Simulation summary

At the r2SCAN+rVV10 level, the reaction N-H* + B(OEt)3 → N-B(OEt)2* + EtOH (first ligand exchange) on β-Si3N4(0001) (NH2: 6.0/nm², NH: 6.0/nm²) (A_cell = 1.50 nm²) shows a TS bond length of the new H-O bond of 1.19 Å, a TS bond length of the new B-N bond of 1.57 Å, a TS bond length of the scissile N-H bond of 1.35 Å, a TS bond length of the scissile B-O bond of 1.70 Å and a lower bound on the magnitude of the TS imaginary frequency of 1233 cm⁻¹. According to DD-r2SCAN + one-dimensional multiphonon theory with HSE06 coupling, Al replacing Zn complexed with Li replacing Zn (Al_{Zn}–Li_{Zn}) in monoclinic IGZO [P2/m, #10] (ordered cations, spin moment of 1 μB in the +1 charge state and 0 μB in the 0 charge state) (remark: from an extrapolated curve; other routes probably dominate; such values missed their lab check badly, and real capture can be far faster) has a direct nonradiative multiphonon hole capture cross section at room temperature, initial charge state 0 of 4.6e-17 cm².